First-principles data

r2SCAN+rVV10 predicts that a surface Al atom (bonded to 3 N and F; 1.8 Å below the adsorbate-free surface's top heavy atom; one of 2 alike) beside intact adsorbed MeOH on AlN(0001), with three F for every four top Al atoms (coverage 1.00 per nm²) (remark: the slab has an unscreened polarization field; a bond of the surface opens) has a smallest bond length d(Al–N) of 1.86 Å, a maximum bond distance r_max(Al–N) of 1.93 Å and a d(Al–F) of 1.96 Å.